First-principles data

formula, space group, system, theory, remark, result
SbPS, P1, -, r2SCAN, signs depend on the cell's orientation, d22 (SHG) 12.1 pm/V; d16 (SHG) -11.2 pm/V; d23 (SHG) 7.20 pm/V; d13 (SHG) 1.89 pm/V
YAsS, Pnma, conduction-band electrons, r²SCAN+SOC, "The undoped crystal's own electrons and holes change the coefficient by 10 μV/K or more up to 10¹⁹ per cm³ at 300 K, up to 10²⁰ at 600 K and up to 10²⁰ at 900 K, and the second set's often at heavier doping and lower temperature too. Those values hang on the gap, and on giving electrons and holes the same relaxation time. r2SCAN usually makes a gap too narrow. HSE06 gives these bands a gap of 0.09 eV", S at carrier concentration 1e+18 cm⁻³ and T = 900 K -71 μV K⁻¹; S at carrier concentration 1e+19 cm⁻³ and T = 900 K -91 μV K⁻¹; S at carrier concentration 1e+20 cm⁻³ and T = 900 K -162 μV K⁻¹; S at carrier concentration 1e+21 cm⁻³ and T = 900 K -71 μV K⁻¹
YInTe₃, Ama2, -, r²SCAN+rVV10, -, calculated min. direct gap (incl. SOC) 0.95 eV
wolframite-type gallium tantalate, P2/c, hole transport, HSE06+SOC, -, S at carrier concentration 1e+18 cm⁻³ and T = 900 K 878 μV K⁻¹; S at carrier concentration 1e+19 cm⁻³ and T = 900 K 680 μV K⁻¹; S at carrier concentration 1e+20 cm⁻³ and T = 900 K 482 μV K⁻¹; S at carrier concentration 1e+21 cm⁻³ and T = 900 K 285 μV K⁻¹